Calculated properties

Task: estimate the DD-RSH-CAM result for N substituting for C in LiCO2 [P21/c] (1 in 8) (remark: doubtful).
Answer: theoretical widest gap near the Fermi level 6.087 eV

Task: estimate the v2-sregTM result for the (110) surface of SrMg3La2 [P4/mmm] (11.3 Å film).
Answer: work function 3.06 eV

Q: What does PBEsol give for a neutral Ba interstitial in CsBaIrH6 [F-43m] (72-atom cell)?
A: The net spin moment of the cell is 2 μB and the largest spin moment on one atom is 0.061 μB.

Task: estimate the PBEsol result for Cu3Pd3Au6In4 [Fmmm].
Answer: volume 16.3 Å³ per atom

Q: What does HISS give for Nb2TaMo5W [Cm] (remark: doubtful: it includes the strain energy of another functional's geometry)?
A: The energy of mixing from Nb2TaW6 and Nb2TaMo6 in the C2/m structure is -8.025 meV/atom.

Q: What does r2SCAN give for the ZrNiGe(001) surface [Pnma] (10.9 Å thick film)?
A: The work function is 3.43 eV.

Task: estimate the HISS result for a (100) surface slab of SrPdAl3 (thickness of about 13 Å, with substitution of the outermost Al by Sn).
Answer: theoretical band gap 0.00 eV

Q: What does LDA give for the YO2(010) surface [C2/m] (5.6 Å thick film)?
A: The electron affinity is 1.79 eV.